Simulation summary

HSE06 hybrid DFT run on MgPbZn2Se4 [I-42m] finished: computed E_gap = 1.7 eV
HSE06 hybrid DFT run on Ru4Si3Ge [R3], +1.2% uniaxial strain along [1-100] finished: computed E_gap = 0.6 eV
GLLB-SC run on Ca2HfTiO6 [I4/m] finished: computed E_gap = 5.4 eV
HSE06 hybrid DFT run on Cu3Ag3Sn2In2 [Pm] finished: computed E_gap = 0.0 eV
r2SCAN meta-GGA run on Ca4Sn3O10 [I4/mmm] finished: computed E_gap = 2.9 eV
r2SCAN meta-GGA run on LaPtCuIn2 [P4/nmm] finished: computed E_gap = 0.0 eV
HSE03 run on NiSe5SF2 [P1] finished: computed E_gap = 1.8 eV
DFT (PBEsol) run on Au15AgSn4 [P4/mmm], same cell size and shape as Pd15AgSn4 finished: computed E_gap = 0.0 eV